Computed values

Li6PbI8 (lithium lead iodide) (space group #225) by HSE06 => theoretical band gap 3.68 eV
Y4PS3 (space group #221) by r2SCAN => theoretical band gap 0.00 eV
RbRuHCl6 (space group #2) by HSE06 => theoretical band gap 1.66 eV
C6H3FeN2O5 (space group #15) by HSE06 => theoretical band gap 2.15 eV
NaBi2USe6 (sodium bismuth uranium selenide) (space group #146) by HSE06 => theoretical band gap 1.60 eV
CsCdBrCl2 (space group #123) by r2SCAN+rVV10 => theoretical band gap 2.02 eV
Li3FeP8O24 (space group C2) by r2SCAN+U => theoretical band gap 0.00 eV
Ca2CrTaO6 (calcium chromium tantalum oxide) (space group #12) by HSE06 => theoretical band gap 4.10 eV
Sr2Ta2O7 (strontium tantalum oxide) (space group #36) by GW (G0W0 from r2SCAN) => theoretical band gap 5.09 eV [experiment: Sr2Ta2O7 (Cmcm): band gap 4.6 eV (powder)]
Zr6CuSb2 (zirconium copper antimonide) (space group #189) by r2SCAN => theoretical band gap 0.00 eV
BiPoI (space group P3m1) by HSE06 => theoretical band gap 1.14 eV
Ca2PdSb2 (calcium palladium antimonide) (space group #12) by HSE06 => theoretical band gap 0.00 eV
K2Pt(NO2)4Br2 (space group #14) by HSE06 => theoretical band gap 3.11 eV
KNaMn2F6 (potassium sodium manganese fluoride) (space group #8) by HSE06 => theoretical band gap 5.03 eV
Ba2BrCl3 (space group #115) by HSE06 => theoretical band gap 6.39 eV
Mg-V-Rh compound Mg4VRh5 (space group #123) by r2SCAN => theoretical band gap 0.00 eV